{"compound": "RuBiPb", "space_group": "Fdd2", "method": "SOGGA", "remark": "doubtful: the cell and its end members may not have kept one structure", "energy of mixing from RuBi2 and RuPb2 in the Pnnm structure [meV/atom]": 44.93}